* Sc₂Cr₃Si₄ (P4₁2₁2): DFT (r2SCAN) maximum local magnetic moment 2.23 μ_B, spontaneous magnetization 0.00 T, magnitude of the spin polarization at the Fermi level 0.00 %, FM stabilisation energy against the most favourable competing order -12 meV per magnetic atom
* Mn2InSn (I4mm): DFT (r2SCAN) maximum local magnetic moment 3.76 μ_B, spontaneous magnetization 0.00 T, magnitude of the spin polarization at the Fermi level 1 %, FM stabilisation energy against the most favourable competing order -140 meV per magnetic atom